DFT results

Compound  Space group  Case  Theory  Remark  Result
CuSiO3  Pmma  Sc(Cu) defect, dopant: Sc, 8.33%  r²SCAN+D3(BJ)  not the ground state  unit-cell edge length a 8.695 angstrom; b-axis lattice constant 2.822 angstrom; c-axis lattice parameter 4.655 angstrom; mean dopant–neighbour distance over the 4 closest atoms 2.003 angstrom; relative variation of the volume per atom 1.580 %
InGaAlSb3  P2  -  DFT (r2SCAN)  -  unit-cell edge length a 6.290 angstrom; b-axis lattice constant 6.309 angstrom; c-axis lattice parameter 9.900 angstrom